Computed values

At the r²SCAN+rVV10 level, SnBa4I4 in C2/m shows an average electron effective mass of 0.44 mₑ.
According to r²SCAN+rVV10, K2EuMgSb2 in Pmc21 has a K 3p electron count per atom (filled states) of 6.0, an occupied K 3p band center relative to the valence band maximum of -15.90 eV, a Eu 5d electron count per atom (filled states) of 1.5, a Eu 4f electron count per atom (filled states) of 7.0, an occupied Eu 4f band center relative to the valence band maximum of -0.19 eV and a Sb 5s electron count per atom (filled states) of 1.6.
According to r²SCAN+U+rVV10 shifted to the HSE06 gap, CsMoH2Br8 in P-1 has a static index of refraction (electronic only) of 2.39, an optical permittivity ε_opt of 5.72, a 589 nm refractive index of 1.95, a Δn (long-wavelength limit) of 0.236, a birefringence at 589 nm of 0.667 and a photon energy hν at the 1 per micron onset of direct absorption of 1.20 eV.
According to r²SCAN, ZnIr3Hf4 in I4/mmm has a density of states at the Fermi level of 0.43 per eV per atom.
According to r²SCAN+rVV10, Rb6O2BrCl in Cmmm has an E_hull of 30 meV per atom, an atomization energy per atom of 2.86 eV/atom and a density ρ of 3.54 g/cc.
According to r²SCAN, Sr3MgAu3 in C2/m has an elastic modulus c11 of 44.5 GPa, an elastic modulus c12 of 35.0 GPa, an elastic modulus c13 of 30.2 GPa, an elastic modulus c22 of 69.3 GPa, an elastic modulus c23 of 32.0 GPa and an elastic modulus c33 of 64.4 GPa.
At the r²SCAN level, ZnAg5 in R32 shows an average interband ε₂ between 800 and 2500 nm of 22.
According to r²SCAN+rVV10, IrTaSe4 in Pmn21 has an elastic modulus c11 of 167 GPa, an elastic modulus c12 of 38.3 GPa, an elastic modulus c13 of 17.8 GPa, an elastic modulus c22 of 153 GPa, an elastic modulus c23 of 14.2 GPa and an elastic modulus c33 of 39.8 GPa.